Computed values

crystal  symmetry  case  theory  remark  result  lab value
LiOsSn2O6  Fm-3m  -  GGA-PBEsol  -  electronic density of states near the Fermi level (within about 0.2 eV) 0.289 states/eV per atom  -
Ni2NH  P-4m2  at 16 gigapascals  GGA-PBE  doubtful  electronic density of states near the Fermi level (within about 0.2 eV) 0.193 states/eV per atom  -
FeTi2P2Cl2  Cm  -  r²SCAN  doubtful: the average over energy may be far from the value at the Fermi level itself, and can even change the other way  electronic density of states near the Fermi level (within about 0.2 eV) 0.642 states/eV per atom  -
CuAl2  Cmcm  -  LAK  -  electronic density of states near the Fermi level (within about 0.2 eV) 0.332 states/eV per atom  -
Ni2GeSi  Pmm2  -1% biaxial strain in the (001) plane  GGA-PBEsol  -  electronic density of states near the Fermi level (within about 0.2 eV) 0.308 states/eV per atom; ⟨vF⟩ 5.959 10⁵ m/s; average in-plane stress (tensile positive) -3.172 GPa  -
Ti2NbTa2C5  C2/m  +1.5% biaxial strain in the (100) plane  GGA-PBE  -  electronic density of states near the Fermi level (within about 0.2 eV) 0.340 states/eV per atom; strain-induced change in total energy 8.579 meV atom⁻¹; average in-plane stress (tensile positive) 8.774 GPa  -
CoCuAl2  P4mm  -  GGA-PBE  -  electronic density of states near the Fermi level (within about 0.2 eV) 0.400 states/eV per atom; ⟨vF⟩ 4.878 10⁵ m/s; spin polarization around the Fermi energy 1.02 %; largest single-site spin moment (m_max) 0.688 Bohr magnetons  -
LaFeO3  Pm-3m  at 3 gigapascals  GGA-PBE  -  electronic density of states near the Fermi level (within about 0.2 eV) 0.487 states/eV per atom; spin polarization around the Fermi energy -66.01 %; largest single-site spin moment (m_max) 2.363 Bohr magnetons  LaFeO3 (Pnma) at ambient pressure: ordered moment 4.6 μB (for Fe)
GaBNSb  R3m  at 3 gigapascals  GGA-PBE  -  electronic density of states near the Fermi level (within about 0.2 eV) 0.122 states/eV per atom  -
ZrTi3Si3Ge  Pm  -1.2% biaxial strain in the (001) plane  DFT-LDA  -  electronic density of states near the Fermi level (within about 0.2 eV) 0.320 states/eV per atom  -
η-Hf3N2  R-3m  uniaxially strained by -2% along [0001]  PW91  -  electronic density of states near the Fermi level (within about 0.2 eV) 0.303 states/eV per atom  -
ordered Sn0.25Ge0.375Si0.375  R3m  -  SCAN  -  electronic density of states near the Fermi level (within about 0.2 eV) 0.032 states/eV per atom  -
Sr2TiCoO6  P4/mmm  +4.5% axial strain along [001] at fixed cross-section  DFT-LDA  -  electronic density of states near the Fermi level (within about 0.2 eV) 0.522 states/eV per atom; spin polarization around the Fermi energy -89.01 %  -
GaBPAs  P3m1  -2.4% (0001) biaxial strain  DFT-LDA  -  electronic density of states near the Fermi level (within about 0.2 eV) 0.190 states/eV per atom; ⟨vF⟩ 4.376 10⁵ m/s; strain-induced change in total energy 13.58 meV atom⁻¹; average in-plane stress (tensile positive) -5.249 GPa  -
Au2PbP2  Cmcm  +1.5% (001) biaxial strain  GGA-PBEsol  -  electronic density of states near the Fermi level (within about 0.2 eV) 0.322 states/eV per atom; strain-induced change in total energy 4.930 meV atom⁻¹; average in-plane stress (tensile positive) 2.560 GPa  -
Fe2Pd3Ag3  P4mm  -  GGA-PBEsol  -  electronic density of states near the Fermi level (within about 0.2 eV) 1.294 states/eV per atom; spin polarization around the Fermi energy -75.97 %; largest single-site spin moment (m_max) 3.299 Bohr magnetons  -